Computed values

At the r2SCAN on an unrelaxed geometry taken from a crystal level, gaseous Ni(C12H28NP2Te)2 (C12H28NP2Te has SMILES CC(C)P(N=P([Te-])(C(C)C)C(C)C)C(C)C) (from the crystal with space group P-1, 1 formula unit per primitive cell) shows an energy of the S = 1 state relative to the S = 0 state of 122 kJ/mol.

According to r2SCAN+rVV10, trimethoxy(phenyl)silane adsorbed on bare TiN(100) (1.16 nm² cell) (remark: not checked against measurements; crowded by its periodic images) has a molecular adsorption energy (negative if bound) of -2.49 eV.

According to r2SCAN with semicore states, a Zn atom (bonded to 4 O at 1.88 to 2.07 Å) in amorphous In-Ga-Zn-O (In:Ga:Zn = 1:1:2) (pristine structure from quench run 2) (remark: such values missed their lab check; a learned potential made the glass) has a quadrupole coupling C_Q of ⁶⁷Zn of 23.5 MHz.

At the LAK on r2SCAN geometries level, an O atom (bonded to 2 In and 1 Ga at 1.82 to 2.15 Å) (the higher in coupling of 2 such) in amorphous In-Ga-O with In:Ga = 1:1 (pristine structure from quench run 1) (remark: such values missed their lab check; a learned potential made the glass) shows a quadrupole coupling C_Q of ¹⁷O of 5.31 MHz.

At the r2SCAN+rVV10 level, an inhibitor layer of benzoic acid (bound by PhCOOH + OH* → C7H5O2* + H2O) on a-SiO2 with a surface OH coverage of 4.1 per nm² (1.45 nm² supercell, coverage of 0.7 molecules/nm²) (remark: one patch of a glass that a learned potential made; the slab has a lower form) shows a highest occupied level of the slab (relative to vacuum) of -7.24 eV and a lowest unoccupied level of the slab (relative to vacuum) of -3.14 eV.

At the optB88-vdW//rev-vdW-DF2 level, TaH2 adsorbed on the nitrogen-terminated (10-11) face of epsilon-phase TaN (remark: the same calculation in rev-vdW-DF2 missed its lab check) shows a formation energy (against Ta(s) and H2(g)) of -0.54 eV.

According to one-shot HSE06 on r2SCAN+rVV10 orbitals and geometries, free-standing wz-GaN(11-20) (bulk space group P6_3mc, thickness of 10 cation layers) (bare slab subjected to a biaxial strain of +2%) (remark: not checked against measurements; the k-mesh can miss a band edge) has an ionisation energy (mean of both faces) of 6.69 eV, an electron affinity (mean of both faces) of 3.78 eV and a calculated band gap (counting any surface states) of 2.91 eV.

At the ωB97M-V/SMD//B3LYP-D4 with no outer waters level, the [Zn(C2H3O2)(H2O)5]⁺ cation in water (octahedral, singlet, ligand bound by 1 carboxyl O; ligand, in any protonation state: acetate) shows a HOMO energy of -10.314 eV, a LUMO energy (may be a diffuse state) of 0.432 eV, a continuum solvation energy of -337.7 kJ/mol and a dipole moment (about the center of mass) of 10.82 D.

At the optB88-vdW//rev-vdW-DF2 level, the conversion of surface-bound MoF6 and SiH3 into surface-bound MoF5 and SiH3F on Mo(111) (remark: this method puts whole depositions too far uphill) shows a reaction energy (each species adsorbed separately) of -0.83 eV.

According to TASK, a Si dangling bond (backed by two O and one Si) near the interface of SiO2 on Si(001) (model 2) (0.9 Å into the amorphous SiO2 from interface 1) (remark: one site in one model; one charge is only metastable; the defect moves or rebonds away from this site; a nearby site is lower; a lower state of another sort isn't counted; the same calculation in HSE06 missed its lab check) has a transition level above valence band of Si (+1/0) of 1.69 eV and a transition level above valence band of Si (+1/-1) of 1.45 eV.

At the PBE0-D3(BJ)/SMD//B3LYP-D4 level, the aqueous cleavage of the Al-N bond of [Al(OH)3-NH2]⁻ (a cluster model of AlN in an alkali) by water (hydrolyzed in pure water, 3 more waters included explicitly) (remark: this method missed its lab check; the metal has fewer neighbors than in many solids, so may react far more easily than its film; the metal may hold too few waters; ωB97M-V's barriers on metals are below measured ones) shows a Gibbs energy barrier at 25 °C (largest rise from the reactants or any minimum reached first) of 5.4 kJ/mol and a log10 of the Eyring rate per bond in s⁻¹ (25 °C, in pure water) of 11.9.

According to scalar-relativistic MP2, a pair of neutral Na and Re atoms in vacuum (lowest-energy state found, with respect to the isolated atoms) (remark: not checked against measurements) has an interaction energy (0.3 Å apart) of 5007.2 eV, an interaction energy (0.35 Å apart) of 3332.7 eV, an interaction energy (0.4 Å apart) of 2312.6 eV, an interaction energy (0.45 Å apart) of 1653.2 eV, an interaction energy (0.5 Å apart) of 1201.2 eV and an interaction energy (0.6 Å apart) of 652.3 eV.

At the ωB97M(2)//PBE0-D3(BJ) level, the gas-phase reaction SiH3(vinyl) → SiH4 + C2H2 (remark: not checked against measurements) shows a reaction enthalpy at 298 K of 168.8 kJ/mol.

At the scalar-relativistic PBE0 level, a free pair of neutral nickel atoms (lowest-energy state found, with respect to the isolated atoms) (remark: not checked against measurements) shows an interaction energy (1.2 Å apart) of 26.62 eV, an interaction energy (1.3 Å apart) of 15.59 eV, an interaction energy (1.4 Å apart) of 8.644 eV, an interaction energy (1.5 Å apart) of 4.438 eV, an interaction energy (1.6 Å apart) of 1.866 eV and an interaction energy (1.8 Å apart) of -0.589 eV.

According to harmonic transition-state theory on r2SCAN+rVV10//rev-vdW-DF2, the reaction MoI* + H* → Mo* + HI* on Si-terminated hexagonal MoSi2(10-11) (remark: the same calculation in rev-vdW-DF2 missed its lab check on barriers) has a log10 of the forward rate constant in s⁻¹ (200 °C, per site at unit coverages) of -14.9, a log10 of the forward rate constant in s⁻¹ (300 °C, per site at unit coverages) of -9.7, a log10 of the forward rate constant in s⁻¹ (400 °C, per site at unit coverages) of -6.0 and a log10 of the backward rate constant in s⁻¹ (300 °C, per site at unit coverages) of 13.1.

At the r2SCAN+rVV10 level, the reaction Si-N + H2O → Si-OH + H-N of one molecule with one Si-N bond in amorphous Si28B24N54C8H10 cell representing SiBCN with 8 at.% H (at one 1.72 Å bond picked as typical, with the attacked Si bonded to 3 N and 1 C, and the leaving N to 1 B and 2 Si at angles of 108° and 117° to the bond, before the molecule comes) (remark: the glass is a bond-switching model) shows a Bader charge of the attacked Si of 3.02 e and a Bader charge of the leaving N of -2.30 e.

At the r2SCAN+rVV10 on r2SCAN geometries level, an Al atom inserted into amorphous Al2SiO5 (εF = Eg/2, referenced to the VBM) (remark: not checked against measurements; a learned potential made the glass) shows a most stable charge state of 3 e.

According to PBEsol, Al-site Co impurity at the 60° dislocation (b = 1/2⟨110⟩) in Al (space group Fm-3m) (slip vector 1/2⟨110⟩ on (111), line sense along ⟨110⟩, one defect per 8.5 Å of dislocation length) has a distance from Co to its nearest atom (in the bulk) of 2.73 Å and a Löwdin charge of Co (in the bulk) of 0.52 e.

According to PBE0-D3(BJ), the gas-phase reaction Pb(OEt)2 → PbH(OEt) + MeCHO (remark: not checked against measurements) has a reaction enthalpy at 298 K of 127.5 kJ/mol and a reaction entropy at 298 K and 1 bar of 173 J/(mol K).

At the DD-RSH-CAM level, interstitial Cr in zinc-blende BP (space group F-43m) (remark: a lower state may be missing; a charge may not be stable; this method missed its lab check on levels) shows a zero phonon line (electron capture at charge +2) of 1.74 eV, a relaxation energy (electron capture at charge +2) of 0.05 eV, an emission peak if radiative (electron capture at charge +2) of 1.70 eV and an emission width at 300 K (electron capture at charge +2) of 0.12 eV.

At the RPBE on rescaled rev-vdW-DF2 geometries level, substitutional N at the Ir site 4.4 Å below the Al/Ir-terminated IrAl(110) surface (nitrogen relaxes away from the ideal site) (remark: the same calculation in rev-vdW-DF2 missed its lab check on pure metals) shows a substitution energy (N taken from gaseous NH3 minus 3/2 H2, Ir returned to solid Ir) of 4.14 eV.

According to r2SCAN with HSE06 band edges, interstitial Ti in CuAu-ordered GaAlAs2 (space group P-4m2) (an ordered alloy, in the growth that favours it most, with chemical potentials relative to the elements of -1.32 eV for Ti) (remark: a lower state may be missing; not checked against measurements) has a formation energy with Fermi level at valence band top (charge +2) of 1.18 eV, a formation energy with Fermi level at valence band top (charge +1) of 1.73 eV and a formation energy with Fermi level in mid gap of 2.66 eV.

At the rev-vdW-DF2//r2SCAN+rVV10 level, the reaction [C2H3O2]* + Mo(MeCp)(CO)2(NO) → [C2H3O2]Mo(MeCp)(CO)(NO)* + CO (Mo(MeCp)(CO)2(NO) = dicarbonyl(methylcyclopentadienyl)(nitrosyl)molybdenum) at a full inhibitor layer of acetic acid (bound by AcOH + NH2* → C2H3O2* + NH3; 4.3 per nm²), less one molecule per cell, on amorphous Si3N4 with surface densities of 4.3 NH2 and 4.3 NH per nm² (1.16 nm² periodic slab model) (remark: not checked against measurements; its edge-sharing tetrahedra may be unusually reactive; one patch of a glass that a learned potential made; the slab has a lower form) shows a transition-state energy (relative to the separated reactants) of 0.93 eV, an activation barrier (from the adsorbed state) of 1.65 eV, a reaction energy (from the separated reactants to the adsorbed products) of 0.60 eV and a reaction energy (from the separated reactants to the separated products) of 0.87 eV.

At the r2SCAN ΔSCF level, a Ti atom (bonded to 2 O at 1.91 to 2.51 Å and 5 N at 2.11 to 2.40 Å; bonded to the added O; 0.3 Å outside the electrode's outer plane) at interstitial O (2.0 Å into the monoclinic HfO2(010) from the electrode's outer plane) in a stack of m-phase HfO2(010) film between TiN(001) contacts with 3.7 added oxygen atoms per square nanometer (remark: atoms' shifts narrowly missed their lab check; one small model of the interface; includes a wider rearrangement of the stack) shows a core-level Ti 2p3/2 binding energy (from the Fermi level, calibrated to one measured line) of 456.18 eV and a core-level Ti 2p binding-energy shift (relative to the mean line inside the electrode without the defect) of 1.21 eV.